With rev-vdW-DF2, we obtain for O2 on the (111) surface of iridium precovered with 2.9 CH2CHCH2 species per nm² (A = 1.03 nm²) a smallest bond length between O of the adsorbate and Ir of the surface of 1.98 Å and an O–O bond length in the adsorbate of 1.44 Å.